Simulation summary

Task: estimate the r²SCAN result for Nb_Zr substitutional defect in amorphous Zr41Si11N48 (mean value over the sites sampled) (remark: a learned potential made the glass).
Answer: Bader partial charge of niobium 1.97 e, Bader volume of Nb 12.4 Å^3, μ(Nb) 0 μ_B and minimum interatomic distance to Nb 2.00 Å